Calculated properties

- pair of neutral I and Ta atoms in vacuum, lowest electronic state found, classical scattering, repulsive part of the potential, I projectile on a stationary Ta target, lab-frame energy: scalar-relativistic r2SCAN (remark: not checked against measurements) S<sub>n</sub> at 170 eV 483 eV Å², S<sub>n</sub> at 510 eV 923 eV Å², S<sub>n</sub> at 1701 eV 1740 eV Å², S<sub>n</sub> at 5104 eV 2930 eV Å²
- pair of neutral B and Nb atoms in vacuum, lowest electronic state found, classical scattering, repulsive part of the potential, Nb projectile on a stationary B target, lab-frame energy: scalar-relativistic r2SCAN (remark: not checked against measurements) S<sub>n</sub> at 959 eV 422 eV Å², S<sub>n</sub> at 2878 eV 720 eV Å², S<sub>n</sub> at 9594 eV 1080 eV Å², S<sub>n</sub> at 28783 eV 1380 eV Å²